## [Y(C3H2O4)(OH)(H2O)4]⁰(aq), pentagonal bipyramidal, singlet, ligand bound by 2 carboxyl O; ligand, in any protonation state: malonate
B3LYP-D4/C-PCM with no outer waters results
d(Y–O_carboxyl): 2.297 Å
length of the Y–O(H) bond: 2.106 Å
shortest Y–O_w bond distance: 2.431 Å
maximum Y–O(water) bond length: 2.461 Å